NiRuY2 (Fm-3m, cubic), neutral vacancy on the Ru sublattice, 32-atom cell by DFT-r2SCAN → mean radial shift ⟨Δr⟩ of the defect's first neighbours (negative if inward) 0.008 Å, maximum change in position of a host atom 0.036 Å
Ga2Ni2LaMg (P-3m1, trigonal), neutral Mg-on-Ni antisite defect, 24-atom cell by DFT-r2SCAN → mean radial shift ⟨Δr⟩ of the defect's first neighbours (negative if inward) 0.113 Å, maximum change in position of a host atom 0.191 Å
SnLa6Sb (P4/mmm, tetragonal), neutral vacancy on the Sb sublattice, 32-atom cell by DFT-r2SCAN → mean radial shift ⟨Δr⟩ of the defect's first neighbours (negative if inward) 0.101 Å, maximum change in position of a host atom 0.127 Å
K2SrSnBr6 (R3), neutral Br vacancy (site 1 of 2), 30-atom cell by DFT-HSE06 → mean radial shift ⟨Δr⟩ of the defect's first neighbours (negative if inward) -0.001 Å, maximum change in position of a host atom 0.428 Å
Ti3Mo3Ge2Si (P31m), neutral Mo vacancy, 27-atom cell by DFT-r2SCAN (remark: doubtful: the result may have an error that comes from the set-up or the analysis) → mean radial shift ⟨Δr⟩ of the defect's first neighbours (negative if inward) -0.155 Å
LiIrF6 (R-3), neutral Li-on-Ir antisite, 32-atom cell by DFT-r2SCAN → mean radial shift ⟨Δr⟩ of the defect's first neighbours (negative if inward) -0.022 Å, maximum change in position of a host atom 0.630 Å
Ga3AlAsSb3 (P1), neutral Al vacancy, 32-atom cell by DFT-r2SCAN → mean radial shift ⟨Δr⟩ of the defect's first neighbours (negative if inward) -0.329 Å, maximum change in position of a host atom 0.353 Å
PtPbAsO6 (P312), neutral O vacancy, 27-atom cell by DFT-PBEsol → mean radial shift ⟨Δr⟩ of the defect's first neighbours (negative if inward) 0.141 Å, maximum change in position of a host atom 0.307 Å